Computed values

* CdMgTeSe (Cc): SCAN+rVV10 (remark: doubtful: it includes the strain energy of another functional's geometry) MgCdSe2–MgCdTe2 mixing energy (I-42d endmembers as reference) 8.283 meV per atom